Formula & System & Theory & Remark & Result \\
\hline
wet-etch step in which HF in water breaks the Si-Ge bond of the SiGe cluster model SiH(GeH$_{3}$)(SiH$_{3}$)-GeH$_{3}$ & 3 further explicit waters, etchant at 1 mol/L, associative path & LC-ωPBE-D3(BJ)/SMD//B3LYP-D4 & this method missed its lab check; ωB97M-V's barriers for Ge and SiGe are far above those from measured etch rates & Gibbs energy barrier at 25 °C (largest rise from the reactants or any minimum reached first) 121.7 kJ/mol; log10 of the Eyring rate per bond in s⁻¹ (25 °C, 1 mol/L of etchant) -8.5 \\
bromine–barium neutral-atom pair in isolation & lowest electronic state found, relative to the separate atoms & scalar-relativistic Hartree-Fock & not checked against measurements & interaction energy (2.2 Å apart) 0.554 eV; interaction energy (2.4 Å apart) -1.910 eV \\
gaseous [Sr(NEt2)2]2 & - & PBE0-D3(BJ) & - & shortest Sr-N distance (centre to ligand) 2.369 Å; longest Sr-N distance (centre to ligand) 2.778 Å; intrinsic atomic orbital charge on the central Sr 1.77 e; Bader charge on the central Sr 1.57 e; distance between the two central atoms 3.267 Å \\
amorphous Zn2SiO4 & reaction Si-O + HF → Si-F + H-O of one molecule with one Si-O bond, at one 1.63 Å bond picked as typical, with the attacked Si bonded to 4 O, and the leaving O to 1 Si and 2 Zn at angles of 122° and 129° to the bond & PBE0-D3(BJ) on r2SCAN+rVV10 geometries & a learned potential made the glass & calculated gap of the cell at Γ (before the molecule comes) 4.85 eV; calculated gap of the cell at Γ (in the product) 4.99 eV \\
clean Cu(111) & reaction HfCl4 → HfCl3* + Cl* at a full inhibitor layer of 2,2,6,6-tetramethyl-3,5-heptanedione (enol) (bound by Hthd → C11H19O2* + ½ H2; 1.3 per nm²), less one molecule per cell,, 1.48 nm² cell, gas at 10 Pa & transition-state theory on r2SCAN+rVV10 & not checked against measurements; the product can fall back, so it assumes a further step that takes 1 s; with estimated vibrations & log10 of the net rate per site in s⁻¹, ignoring competing reactions (150 °C) 0.0; log10 of the net rate per site in s⁻¹, ignoring competing reactions (250 °C) 0.2; log10 of the net rate per site in s⁻¹, ignoring competing reactions (350 °C) -0.8 \\
D022-TiGa$_{3}$ & - & r2SCAN + Boltzmann transport & this method missed its lab check & phonon-limited resistivity at 373 K (along a) 14.8 μΩ cm; phonon-limited resistivity at 373 K (along c) 16.4 μΩ cm; phonon-limited resistivity at 373 K (averaged over directions) 15.3 μΩ cm \\
non-crystalline In–Ga–Zn oxide with [In]:[Ga]:[Zn] = 1:2:1 & Ga atom (neighbours O at 1.88, 1.88, 1.92, 2.07 and 2.21 Å; nearest metal In at 3.17 Å; 2.52 Å from the defect) at interstitial H (charge 0; as H on metal; nearest metals Zn at 1.7 Å, Ga at 2.5 Å, Ga at 2.8 Å, Ga at 2.9 Å and In at 2.9 Å) & r²SCAN & a learned potential made the glass; this method's Ga and In couplings were 30 to 70% too small in two measured radicals; the isotropic part lacks core polarization; this form is never the stable one in HSE06 & isotropic ⁶⁹Ga hyperfine coupling -25.3 MHz; principal ⁶⁹Ga hyperfine value (smallest in size) -24.8 MHz; principal ⁶⁹Ga hyperfine value (middle in size) -25.2 MHz; principal ⁶⁹Ga hyperfine value (largest in size) -25.8 MHz \\
xenon–hafnium neutral-atom pair in isolation & lowest electronic state found, classical scattering by the repulsive part of the potential, by centre-of-mass energy & scalar-relativistic r2SCAN & not checked against measurements & momentum-transfer cross section (at 100 eV) 6.01 Å²; momentum-transfer cross section (at 300 eV) 3.76 Å²; momentum-transfer cross section (at 1000 eV) 2.11 Å²; momentum-transfer cross section (at 3000 eV) 1.18 Å² \\
the gas-phase ion-pair formation e⁻ + SnMe2I2 → SnMeI2⁻ + CH3⁺ + e⁻ & - & CCSD(T)//ωB97X-D3(BJ) & not checked against measurements & thermochemical threshold energy at 0 K 9.36 eV \\
vanadium on Mo's site in free-standing monolayer MoS2 (2H) under 2% biaxial compression & - & rev-vdW-DF2 & not checked against measurements & formation energy when neutral (from bcc V and bcc Mo) 0.27 eV \\
a free-standing (-101) film of 8 cation layers cut from monoclinic (P21/c) ZrO2 & with 1 HCl taken up on each face per 35 Å² cell & one-shot HSE06 on r2SCAN+rVV10 orbitals and geometries & not checked against measurements; sensitive to the arrangement of H; the k-mesh can miss a band edge & ionisation energy (mean of both faces) 8.73 eV; electron affinity (mean of both faces) 3.45 eV; calculated band gap (counting any surface states) 5.28 eV \\
diamond (C) & Mo$_{C}$, net spin 0 μB at charge +2 and 1 μB at charge +1 & HSE & - & transition level above valence band (+2/+1) 0.12 eV; transition level below conduction band (+2/+1) 5.17 eV \\